Calculated properties

tetragonal Y2TiIr4Ge3 (space group P-4m2) was studied in DFT (r2SCAN), where its d_NN(Ir–Ge) equals 2.44 Å, its d_NN(Ti–Ir) equals 2.55 Å and its d_NN(Y–Ge) equals 3.11 Å. monoclinic Ca2UO5 (space group P2_1/c) was studied in r2SCAN shifted to the HSE06 gap+SOC, where its refractive index n (λ → ∞) equals 1.93, its optical permittivity ε_opt equals 3.73, its refractive index at 589 nm equals 1.97, its double refraction at long wavelengths equals 0.102, its birefringence Δn at 589 nm equals 0.104 and its constringence equals 32. Within DFT (r2SCAN), tetragonal Sr2Pd3SnAs4 (space group P-4m2) is found to have a real permittivity ε′ at 633 nm of 1.1 and a dielectric loss factor ε″ at 633 nm wavelength of 12. Within r2SCAN+U, Ruddlesden-Popper Sr3Fe2O7 is found to have a compression modulus of 139 GPa.